DFT results

a-InGaZnO4 functionalized with OH at 6.9 groups/nm², O atom (bonded to C and Si; accepting an H bond from O; one of 3 alike) of intact adsorbed Si(OEt)4, at a coverage of 0.86/nm² | PBEsol ΔSCF on r2SCAN+rVV10 geometries (remark: not checked against measurements; one small patch, and a learned potential made the glass; the surface is metastable, as it has a lower form; partly dissociated, with a bond stretched by over 18%; a bond of the surface opens) | O 1s XPS chemical shift with respect to gaseous tetraethyl orthosilicate (O bonded to C and Si): -1.45 eV
quartz (silicon dioxide) in P3221, #154, Ir_Si center, charge +1, atom: O with 1 Si at 1.69 Å and 1 Ir at 1.81 Å, 1.8 Å from the defect | HSE06 ΔSCF on r2SCAN geometries (remark: such values missed their lab check) | O 1s core-level shift relative to the perfect crystal: 1.60 eV
bare Rh(111), O atom (in ClMoO2; bonded to Mo, and to Rh of the surface; one of 2 alike) of the adsorbed product of the step MoO2Cl2 → MoO2Cl* + Cl*, coverage 1.01 per nm² | RPBE ΔSCF on r2SCAN+rVV10 geometries (remark: not checked against measurements; the product may have lower forms) | O 1s binding energy plus the adsorbate-free surface's work function minus the 1s binding energy of O bonded to Mo in gaseous MoO2Cl2: -3.34 eV